Simulation summary

## Ce2NAs(11-20) surface in R-3m, 5.6-Å-thick slab
r²SCAN results
WF: 2.9 eV

## wurtzite zinc sulfide(10-10) surface, 6.5-Å-thick slab
LDA results
⟨dNN⟩: 2.214 Å
extent of the slab's atomic coordinates along the surface normal: 4.659 Å
minimum interatomic distance: 2.178 Å